Ru at the Σ3 (112)[1-10] symmetric tilt grain boundary in fcc Rh, substituting for Rh 3.6 Å from the boundary plane, one solute atom per 0.71 nm²
functional: DFT-r2SCAN
remark: this method missed its lab check
energy change on moving the solute from a substitutional site in bulk Rh to the segregation site: 0.03 eV